Calculations on C2ORhY4 (P63/mmc, hexagonal) with r²SCAN yield a formation energy of -1.18 eV per atom.

Calculations on O2Rb2 (I41/amd, tetragonal) with r²SCAN yield a formation energy of -0.99 eV per atom. In experiments on O2Rb2 (Immm), the formation enthalpy is -472 kJ/mol (298 K).

Calculations on Zn2VN3 (Cmc21) with r²SCAN+D4 yield a formation energy of -0.65 eV per atom.

Calculations on BNd3O6 (Cmc21, orthorhombic) with GGA-PBE yield a formation energy of -3.08 eV per atom.

Calculations on Ag2BrCl9Cs2La2 (C2, monoclinic) with r²SCAN+rVV10 yield a formation energy of -2.14 eV per atom.

Calculations on AgCrF6Pd (R3, rhombohedral) with GGA-PBE yield a formation energy of -1.74 eV per atom.

Calculations on Ni7O8 (P4/mmm, tetragonal) with r²SCAN+U+rVV10 yield a formation energy of -1.09 eV per atom.

With GGA-PBE, we obtain for Co3La2 (Cmce, orthorhombic) a formation energy of -0.08 eV per atom.

Calculations on Ca3Fe7O13 (Cm) with r²SCAN+U yield a formation energy of -2.02 eV per atom.

Calculations on Mo3S2Se4 (Cmcm, orthorhombic) with r²SCAN yield a formation energy of -0.83 eV per atom.

With r²SCAN, we obtain for CsMnFeN2 (I-4m2) a formation energy of -0.34 eV per atom.

Calculations on F6NbTl (R-3, rhombohedral) (nonmagnetic calculation) with r²SCAN+U yield a formation energy of -3.09 eV per atom.

With r²SCAN+U, we obtain for Br7Cs3V2 (Cmmm, orthorhombic) a formation energy of -1.65 eV per atom.

Calculations on AlCdGaS4 (I-4, tetragonal) with r²SCANh yield a formation energy of -1.03 eV per atom.

Calculations on Ac2IK3Te4 (Cm, monoclinic) with r²SCAN+rVV10 yield a formation energy of -1.68 eV per atom.

Calculations on CaSe2Sn (P4/mmm, tetragonal) with r²SCAN+rVV10 yield a formation energy of -1.38 eV per atom.